DFT (PBEsol) gives CuAl2O4 (P-42m, #111) (remark: without LO-TO splitting) a highest-frequency Γ mode without LO–TO splitting of 741 1/cm.
r2SCAN+SOC predicts that Mg2TiVIr2Zn2 (P-4m2, #115) has a mean density of states in a window of roughly ±0.2 eV centred on EF of 0.656 states/eV per atom.
r2SCAN+D3(BJ) predicts that TaWSSe3 (P-3m1, #164) (at 8 GPa) has a volume of 18.4 Å³/atom.
AM05 predicts that Sr2PdCd (P4/mmm, #123) (remark: doubtful) has a Fermi-surface average of vF of 5.308 10⁵ m/s.
optB88-vdW gives cubic antiperovskite Sr3SnO (+4.5% shear deformation between [110] and [001]) a strain energy of 7.065 meV atom⁻¹ and a shear stress τ of 1.851 GPa.
GW (G0W0 from HSE06) predicts that GaBN2 (P3m1, #156) has a calculated Eg of 5.34 eV.
DFT-LDA predicts that BaPbMo2O8 (I-4, #82) has a calculated Eg of 3.38 eV.
DFT-LDA gives In3Ga4AlP8 (Pm) a calculated min. direct gap of 0.665 eV.
DFT (PBEsol) gives VIr3 (I4/mmm, #139) a ΔEf of -0.41 eV atom⁻¹.
PET-OMat-S (machine-learned potential) gives In5HfN6 (C2/m, #12) a volume of 13.2 Å³/atom.
r2SCAN meta-GGA gives Hf5Te4 (I4/m, #87) (+4.5% shear deformation between [001] and [100]) a mean nearest-neighbour distance of 2.903 Å, a minimum first-shell coordination distance d_min of Hf of 2.878 Å and a maximum first-shell Hf–neighbour separation r_max of 3.786 Å.
r2SCAN meta-GGA gives La2NiTiO6 (R-3) (remark: not the ground state) a volume of 12.0 Å³/atom.